DFT results

crystal  theory  remark  log10 of the forward rate constant in s⁻¹ (200 °C)  log10 of the forward rate constant in s⁻¹ (300 °C)  log10 of the forward rate constant in s⁻¹ (400 °C)  log10 of the backward rate constant in s⁻¹ (300 °C, per site at unit coverages)
dissociation of adsorbed MoO(NH2)Cl3 into adsorbed MoO(NH)Cl3 and H on Mo/N-terminated β-Mo2N(001)  harmonic transition-state theory on RPBE//rev-vdW-DF2  -  -1.8  0.8  2.7  1.6
elementary step BCl2* + * → BCl* + Cl* on Cu(111)  harmonic transition-state theory on optB88-vdW//rev-vdW-DF2  the same calculation in rev-vdW-DF2 missed its lab check on barriers  9.8  10.3  10.6  7.4
elementary step CH3CH2CH2C* + * → CH3CH2CHC* + H* on Ru(10-15)  harmonic transition-state theory on rev-vdW-DF2  this method missed its lab check on barriers  9.3  9.9  10.3  5.5
decomposition TiHI3* → TiI3* + H* over Al-terminated γ-TiAl(110)  harmonic transition-state theory on RPBE//rev-vdW-DF2  -  10.3  10.8  11.1  10.0